Simulation summary

According to transition-state theory on r2SCAN+rVV10, a single W adatom on one layer of pseudomorphic Au on Ru(0001) (remark: not checked against measurements; the adatom is metastable, as it's lower once it enters or rearranges the surface; functionals disagree on its spin; the added element's arrangement is assumed; the prefactor is assumed, and may be tenfold off) has a rate per path of the adatom exchange mechanism with a surface-layer atom at 25 °C of 22000 s⁻¹, a rate per path of the adatom exchange mechanism with a surface-layer atom at 100 °C of 920000 s⁻¹, a rate per path of the adatom exchange mechanism with a surface-layer atom at 250 °C of 6.3e+07 s⁻¹ and a rate per path of the adatom exchange mechanism with a surface-layer atom at 400 °C of 6.6e+08 s⁻¹. At the transition-state theory on PBEsol level, a single Cu adatom on Cu(100) with Ti in a quarter of its top layer (remark: not checked against measurements; the added element's arrangement is assumed; the prefactor is assumed, and may be tenfold off) shows a rate per path of the adatom exchange mechanism with a surface-layer atom at 25 °C of 7.1e+07 s⁻¹, a rate per path of the adatom exchange mechanism with a surface-layer atom at 100 °C of 6.7e+08 s⁻¹, a rate per path of the adatom exchange mechanism with a surface-layer atom at 250 °C of 8.7e+09 s⁻¹ and a rate per path of the adatom exchange mechanism with a surface-layer atom at 400 °C of 3.6e+10 s⁻¹. According to transition-state theory on PBEsol with r2SCAN+rVV10's prefactor, a single Ru adatom on Zn-substituted Mo(110) (Zn in 1/4 of the top layer) (remark: not checked against measurements; the added element's arrangement is assumed; the prefactor is assumed, and may be tenfold off) has a rate per path of the adatom exchange mechanism with a surface-layer atom at 25 °C of 0.00074 s⁻¹, a rate per path of the adatom exchange mechanism with a surface-layer atom at 100 °C of 0.91 s⁻¹, a rate per path of the adatom exchange mechanism with a surface-layer atom at 250 °C of 3000 s⁻¹ and a rate per path of the adatom exchange mechanism with a surface-layer atom at 400 °C of 270000 s⁻¹. According to transition-state theory on r2SCAN+rVV10, Au adatom on Au(1 ML)/W(110), pseudomorphic (remark: not checked against measurements; the added element's arrangement is assumed; the prefactor is assumed, and may be tenfold off) has a rate per path of the adatom exchange mechanism with a surface-layer atom at 25 °C of 0.42 s⁻¹, a rate per path of the adatom exchange mechanism with a surface-layer atom at 100 °C of 130 s⁻¹, a rate per path of the adatom exchange mechanism with a surface-layer atom at 250 °C of 89000 s⁻¹ and a rate per path of the adatom exchange mechanism with a surface-layer atom at 400 °C of 3.3e+06 s⁻¹.